Computed values

Compound & Space group & Case & Theory & Remark & Result \\
\hline
R-Nb₂O₅ & - & Cl_O defect, site 4i at 0.15 0 0.51 & HSE06 hybrid DFT & further charges may be stable & transition level above valence band (+1/0) 3.56 eV; transition level below conduction band (+1/0) 0.25 eV \\
K₃BAs₂ & C2/c & C_As defect & HSE06 hybrid DFT & further charges may be stable & transition level above valence band (0/-1) 0.93 eV; transition level below conduction band (0/-1) 1.17 eV \\
ordered Hf₀.₅Zr₀.₅O₂ & Pc & (Ta_Hf + Ga_Hf) complex, an ordered alloy & r2SCAN meta-GGA & some electrons of Ga_Hf–Ta_Hf(-4) may be the host's own; the host may rearrange around Ga_Hf–Ta_Hf(-4) & transition level above valence band (-2/-4) 4.47 eV \\
quartz (SiO₂) & P3₂21 & (S_O + N_O) complex & HSE06 hybrid DFT & - & transition level above valence band (+1/0) 3.15 eV; transition level below conduction band (+1/0) 4.63 eV; transition level above valence band (0/-1) 3.72 eV; transition level below conduction band (0/-1) 4.06 eV \\
pyrope (Mg₃Al₂Si₃O₁₂) & - & Mn_Mg defect & HSE06 hybrid DFT & - & transition level above valence band (+2/+1) 0.12 eV; transition level below conduction band (+2/+1) 6.94 eV; transition level above valence band (+1/0) 1.63 eV; transition level below conduction band (+1/0) 5.43 eV \\
zinc-blende GaAs & F-43m & C on As's site next to a vacancy of Ga & HSE06 hybrid DFT & C_As–v_Ga can rearrange into a lower defect & transition level above valence band (-1/-2) 0.51 eV; transition level below conduction band (-1/-2) 0.84 eV; transition level above valence band (-2/-3) 0.64 eV; transition level below conduction band (-2/-3) 0.71 eV \\
Cu2MgSnTe4 & I-4 & F on Te's site & r2SCAN+rVV10 with HSE06 band edges & further charges may be stable & transition level above valence band (+1/-1) 0.30 eV; transition level below conduction band (+1/-1) 0.42 eV \\
W₂MoSe₆ & P6̄m2 & V_Se defect, site 2h at 1/3 2/3 0.41 & r2SCAN+rVV10 with HSE06 band edges & further charges may be stable & transition level above valence band (0/-1) 1.31 eV; transition level below conduction band (0/-1) 0.23 eV \\
CsK2Sb & Fm-3m & Sn on Sb's site & r2SCAN+rVV10 with HSE06 band edges & - & transition level above valence band (+1/0) 0.42 eV; transition level below conduction band (+1/0) 1.35 eV; transition level above valence band (0/-1) 1.14 eV; transition level below conduction band (0/-1) 0.63 eV \\
monoclinic ZrO₂ & - & (Sc_Zr + Hf_Zr) complex & HSE06 hybrid DFT & - & transition level above valence band (+2/0) 0.24 eV; transition level below conduction band (+2/0) 4.97 eV; transition level above valence band (0/-1) 0.58 eV; transition level below conduction band (0/-1) 4.63 eV \\
Zn₂SiO₄-II & - & V_O defect & r2SCAN with HSE06 band edges & further charges may be stable & transition level above valence band (+2/0) 2.81 eV; transition level below conduction band (+2/0) 1.93 eV \\
Sr4As2O & I4/mmm & O vacancy & HSE06 hybrid DFT & further charges may be stable & transition level above valence band (+2/+1) 0.10 eV; transition level below conduction band (+2/+1) 1.73 eV; transition level above valence band (+1/0) 1.53 eV; transition level below conduction band (+1/0) 0.30 eV \\
BaNb2O4 & Pbcm & N on O's site, site 8e at 0.01 0.15 0.5 & HSE06 hybrid DFT & - & transition level above valence band (0/-1) 0.04 eV; transition level below conduction band (0/-1) 1.42 eV \\
K₂UO₄ & I4/mmm & Cl_O defect, site 4e at 0 0 0.15 & HSE06 hybrid DFT & - & transition level above valence band (+1/0) 2.32 eV; transition level below conduction band (+1/0) 1.60 eV \\
monoclinic HfO₂ & - & Nb_Hf defect & HSE06 hybrid DFT & - & transition level above valence band (+1/0) 3.75 eV; transition level below conduction band (+1/0) 1.94 eV; transition level above valence band (0/-1) 4.51 eV; transition level below conduction band (0/-1) 1.17 eV \\
Sr₂VN₃ & C2/c & W_V defect & r2SCAN with HSE06 band edges & further charges may be stable & transition level above valence band (+1/0) 2.50 eV; transition level below conduction band (+1/0) 0.03 eV \\